Calculated properties

- W₂CoNi in P4/mmm: DFT (PBE) (remark: not the ground state) total magnetic moment per atom 0.3 μ_B/atom
- Gd₃Pt₆Ga₂ in Im3̄m: PBE+U total magnetic moment per atom 2.0 μ_B/atom
- MnRuCo₂Pt₂Ni₂ in P4/mmm, -3.6% (001) biaxial strain, out-of-plane dimension fixed: r2SCAN meta-GGA total magnetic moment per atom 1.3 μ_B/atom
- TiP in P63/mmc: r2SCAN meta-GGA total magnetic moment per atom 0.2 μ_B/atom
- BaSrNiWO6 in F-43m, -1.6% uniaxial strain along [001]: DFT (PBEsol) total magnetic moment per atom 0.2 μ_B/atom
- WCrO₄ in Cmmm: DFT (PBE) total magnetic moment per atom 0.0 μ_B/atom
- ZrMo₂ReS₈ in P3m1: PBE+D3(BJ) total magnetic moment per atom 0.0 μ_B/atom
- MnFeCoNi in Pmm2: vdW-DF-cx total magnetic moment per atom 0.9 μ_B/atom [experiment: MnFeCoNi (fcc, Fm-3m): saturation moment per atom 0.19 μB (as-cast, not at 0 K)]
- TaVSe₅ in I4mm, 1.5 GPa: DFT (PBE) total magnetic moment per atom 0.1 μ_B/atom
- Mn2As in P4/nmm, -1.2% uniaxial strain along [110]: DFT (PBEsol) total magnetic moment per atom 1.6 μ_B/atom
- Co₃Au₃Sn₂ in R3̄m: DFT (PBEsol) total magnetic moment per atom 0.4 μ_B/atom
- Ag₂Zr₂CrF₁₄ in C2: r2SCAN meta-GGA total magnetic moment per atom 0.2 μ_B/atom
- FeTaS₂Te₂ in P6̄m2: DFT (PBE) total magnetic moment per atom 0.3 μ_B/atom
- ScBi₂FeO₆ in C2/m: vdW-DF-cx total magnetic moment per atom 0.2 μ_B/atom
- Cd₄Fe₆O₁₃ in Fmm2: r2SCAN meta-GGA total magnetic moment per atom 0.0 μ_B/atom
- Fe₂PtNi in P2/m: DFT (PBE) total magnetic moment per atom 1.6 μ_B/atom